Computed values

According to LDA on PBEsol geometries, Ir24Ta36N40 as a non-crystalline solid (melted and then quenched) (remark: its elements have begun to separate, so it may depend on the cell's size; a learned potential made the glass) has a density of states at the Fermi level of 0.36 states/(eV atom).

According to RPBE on rescaled r2SCAN geometries, a free-standing 0.45 nm diameter [100] nanowire of Ta2Si (I4/mcm) (6 atoms per repeat, as Ta4Si2) has a density of states at the Fermi level of 1.11 states/(eV atom).

At the PBEsol on rescaled r2SCAN geometries level, a freestanding 1.91 nm thick membrane with (110) surface orientation, made of zirconium silicide (ZrSi2) (Cmcm) (32 atomic planes, both surfaces truncated at the Si plane 0.37 Å above the next Si plane) shows a density of states at the Fermi level of 0.255 states/(eV atom).

According to LDA on PBEsol geometries, randomly placed Mo atoms on Al sites in CuAl2 (I4/mcm) (2.9 per 100 lattice sites, or 4% of the Al sites) has a density of states at the Fermi level of 0.36 states/(eV atom).

At the RPBE on rescaled r2SCAN geometries level, a freestanding 1.12 nm thick membrane with (111) surface orientation, made of Os-Al compound OsAl (Pm-3m) (13 atomic layers, symmetric Al termination) shows a density of states at the Fermi level of 0.857 states/(eV atom).

At the PBEsol on rescaled r2SCAN geometries level, a freestanding 0.23 nm thick membrane with (0001) surface orientation, made of Ti (P6_3/mmc) (1 monolayer) shows a density of states at the Fermi level of 1.85 states/(eV atom).

According to r2SCAN on PBEsol geometries, randomly distributed O interstitials in titanium silicide (TiSi2) (Cmcm) (6.1 per 100 lattice sites, begun on the site that a later DFT search found) has a density of states at the Fermi level of 0.30 states/(eV atom).

At the LDA on PBEsol geometries level, randomly distributed O interstitials in Ti-Al compound TiAl (P4/mmm) (5.9 defects per 100 lattice sites) shows a density of states at the Fermi level of 0.80 states/(eV atom).

At the RPBE on rescaled PBEsol geometries level, a freestanding 3 nm thick membrane with (111) surface orientation, made of Ni (Fm-3m) (15-layer slab) shows a density of states at the Fermi level of 1.73 states/(eV atom).

At the r2SCAN meta-GGA level, a free-standing 0.71 nm thick (111) film of Au (Fm-3m) (3 atomic layers, with 6.8 N atoms/nm² adsorbed in an ordered layer on the top face) (remark: the adsorbed layer is unstable against desorbing as molecules) shows a density of states at the Fermi level (per atom of the conductor) of 0.435 states/(eV atom).

At the PBEsol on rescaled r2SCAN geometries level, a freestanding 0.64 nm thick membrane with (110) surface orientation, made of Au-Al compound AuAl2 (Fm-3m) (3-layer slab) shows a density of states at the Fermi level of 0.416 states/(eV atom).

According to RPBE on rescaled r2SCAN geometries, a free-standing 1.07 nm thick (100) film of Cu (Fm-3m) (6 atomic layers, with 7.8 N atoms/nm² adsorbed in an ordered layer on the top face) has a density of states at the Fermi level (per atom of the conductor) of 0.300 states/(eV atom).